DFT results

Q: What does B2GP-PLYP-D3(BJ)//ωB97X-D3(BJ) give for gaseous Co(CO)4 (name: tetracarbonylcobalt) (remark: this method's mean absolute error is over its lab check's limit; spin-contaminated; a ground state's spin is unsure)?
A: The adiabatic ionisation energy is 7.63 eV.

Q: What does HSE06 on r²SCAN geometries give for a Ga atom (neighbours O at 1.83, 1.84 and 1.90 Å; H at 1.79 Å; nearest metal Ga at 2.97 Å; 1.79 Å from the defect) with the most spin in its sphere at an O vacancy holding two H (charge +1; as H2; the missing O was bonded to 4 Ga; nearest metals Ga at 1.9 Å, Ga at 2.2 Å, Ga at 2.3 Å, Ga at 2.3 Å and Ga at 3.3 Å) in amorphous InGaO_x (In/Ga = 1/2) (remark: not checked against measurements; a learned potential made the glass; this method's Ga and In couplings were 30 to 70% too small in two measured radicals; the isotropic part lacks core polarization; this form is never the stable one in HSE06)?
A: The ⁶⁹Ga isotropic hyperfine coupling constant is 1757 MHz, the principal value of A(⁶⁹Ga) with the smallest magnitude is 1689 MHz, the ⁶⁹Ga hyperfine tensor eigenvalue of second-largest magnitude is 1692 MHz and the ⁶⁹Ga hyperfine coupling Azz (largest-magnitude principal value) is 1890 MHz.

Q: What does DFT (LDA) give for yttrium-doped wurtzite Al0.75Sc0.25N (8.33% of cation sites) ((0001) film, equibiaxial strain 0%, one SQS realization, cell contents Al32Sc12Y4N48) (remark: not checked against measurements)?
A: The piezoelectrically stiffened longitudinal sound velocity along the c axis is 8.49 km s⁻¹.

Q: What does hybrid DFT (HSE06) give for Se interstitial within a freestanding 2H-WSe2 monolayer (remark: the same atoms are lower as another defect; not checked against measurements)?
A: The ΔHf (neutral, Δμ_Se = 0, bulk Se reference) is 6.38 eV, the neutral defect formation energy (W-rich) is 7.35 eV and the neutral defect formation energy (Se-rich) is 6.38 eV.

Task: estimate the ωB97M-V//ωB97X-D3(BJ) result for the H-loss channel forming Si2H5⁻ in DEA to gaseous Si2H6 (remark: not checked against measurements).
Answer: thermodynamic energy threshold E_thr at 0 K 1.91 eV

Task: estimate the HSE06 ΔSCF on r²SCAN+rVV10 geometries result for a V atom (bonded to 4 O) of gaseous triisopropoxooxovanadium (VO(OiPr)3) (one molecule in free space) (remark: its lab check passed, but lacked some of these elements; less sure for a transition metal in a compound).
Answer: shift in vanadium 2p3/2 binding energy from that of vanadium bonded to O and 3 Cl in VOCl3 vapour -1.92 eV

Q: What does rev-vdW-DF2 give for BOC(CH3)(CHC(CH3)(O)) on the (0001) surface of ruthenium (remark: this method missed its lab check; some starts fell apart, so it may be short-lived)?
A: The formation energy referenced to gas-phase BH3, H2O, CH4 and H2 is 1.93 eV.

Q: What does r²SCAN+rVV10 give for free-standing monolayer 1T-PtSe2 with two Se vacancies, one in each face and as close as they can be (46 atoms per periodic cell of the layer)?
A: The highest occupied eigenvalue aligned to the vacuum level is -5.62 eV and the lowest unoccupied level relative to vacuum is -4.86 eV.